- Cu (111), bare, reaction Hf(NMe2)4 → C8H23HfN4* + H* (by C-H scission; Hf(NMe2)4 = tetrakis(dimethylamido)hafnium) at a full inhibitor layer of butanethiol (bound by BuSH → C4H9S* + ½ H2; 6.1 per nm²), less one molecule per cell,, 1.48 nm² cell, gas at 10 Pa: transition-state theory on rev-vdW-DF2//r²SCAN+rVV10 (remark: not checked against measurements; a higher saddle may lie on the way; with estimated vibrations) Arrhenius activation energy of the reaction from the adsorbed state (250 °C) 3.02 eV, log10 of the rate constant of the reaction from the adsorbed state in s⁻¹ (250 °C) -19.2, log10 of the reaction probability per collision (250 °C) -33.7
- gas-phase ion-pair formation e⁻ + AlMe2(OAc) → AlMe(OAc)⁺ + CH3⁻ + e⁻: ωB97M-V//ωB97X-D3(BJ) (remark: not checked against measurements) thermochemical threshold energy at 0 K 9.58 eV
- amorphous In-Ga-Zn-O (In:Ga:Zn = 2:1:1), O atom (bonded to 3 In and 1 Ga; 2.50 Å from the defect) at interstitial H (charge +1; as a hydroxyl; nearest metals In at 2.6 Å, In at 2.8 Å, Ga at 2.8 Å, In at 2.9 Å and Ga at 3.1 Å): r2SCAN meta-GGA (remark: such values missed their lab check; a learned potential made the glass) quadrupole coupling C_Q of ¹⁷O 2.50 MHz, field-gradient asymmetry η 0.71
- Al in place of one Ti atom in the top plane of the Si/Ti-terminated C54-TiSi2(131) surface, axes a < b < c: BEEF-vdW on rescaled rev-vdW-DF2 geometries (remark: the same calculation in rev-vdW-DF2 missed its lab check on pure metals) substitution energy (Al taken from solid Al, Ti returned to solid Ti) 0.90 eV, segregation energy (from the like site 4.6 Å deep, negative if this site is favored) -1.76 eV
- gaseous Mo(OMe)4, name: tetramethoxomolybdenum: B2GP-PLYP-D3(BJ)//ωB97X-D3(BJ) (remark: not checked against measurements; a ground state's spin is unsure) vertical ionization energy 6.31 eV, adiabatic ionization energy 5.89 eV, adiabatic electron affinity 0.67 eV, anion vertical detachment energy 2.02 eV
- an O vacancy near the interface of amorphous Al2O3 on amorphous InGaZnO4, 2.0 Å into the amorphous Al2O3 from interface 2, total charge 0, reaction: the O vacancy + H2 → 2 H on its cations: r2SCAN meta-GGA (remark: one path at one site in one model; may include a change elsewhere in the stack; only H's modes are counted, with one too many at the saddle; not checked against measurements) zero-point correction to the forward barrier (with hydrogen) -0.126 eV, zero-point correction to the forward barrier (with deuterium) -0.089 eV, zero-point correction to the reverse barrier (with hydrogen) -0.152 eV, zero-point correction to the reverse barrier (with deuterium) -0.108 eV, zero-point correction to the reaction energy (with hydrogen) 0.026 eV, zero-point correction to the reaction energy (with deuterium) 0.018 eV
- Mo (110), bare, reaction Mo(C6H6)2 → C12H11Mo* + H* (by C-H scission) at a full inhibitor layer of aniline (bound by aniline → C6H6N* + ½ H2; 2.6 per nm²), 1.54 nm² cell: r²SCAN+rVV10 (remark: not checked against measurements; an unconfirmed saddle; the inhibitors move aside, over an unknown barrier) activation barrier (from the adsorbed state) 2.12 eV
- gas-phase reaction SiMe3(NHEt) → SiHMe3 + HN=CHMe: ωB97M(2)//PBE0-D3(BJ) (remark: not checked against measurements) activation enthalpy at 298 K (one step) 330.1 kJ/mol